beta-Nb2C, point defect Mg_Nb, site fraction 1/18 by PBEsol => density of states N(E) averaged over approximately EF ± 0.4 eV 0.512 states/eV per atom
Mg4Zn3NiO8 in P3m1 by rigid-ion Morse (force field) => B0 133 GPa